Calculated properties

crystal, space group, case, theory, result
B2 RhAl, Pm-3m, -, DFT (r2SCAN), G 117 GPa; Young's modulus of elasticity 297 GPa
Bi8In3IrTa4O27S, P1, -, hybrid DFT (HSE06), V/N 14 Å³/atom
MoGaAl, I4_1/amd, -, hybrid DFT (HSE06), V/N 15 Å³/atom
CdZn8O8(OH)F, Cmc21, -, HSE06+D3, V/N 12 Å³/atom
Be8Hf9Te8, P-3m1, -, r²SCAN+rVV10, G 45 GPa; Young's modulus of elasticity 111 GPa
NiRhSnTe, P2_1/m, -, DFT (r2SCAN), V/N 18 Å³/atom
Cd4(SH)S3Br, P2_1/m, -, hybrid DFT (HSE06), calculated direct band gap 2.57 eV; bandgap calculated with spin–orbit coupling (SOC) 2.54 eV
HfTa2O7, Pnma, interstitial He, DFT (r2SCAN), binding energy (BE) of one additional He atom -0.63 eV; change in cell volume induced by one extra helium atom 3.3 Å^3; difference in total cell magnetic moment (with minus without one interstitial He atom) 0.00 Bohr magnetons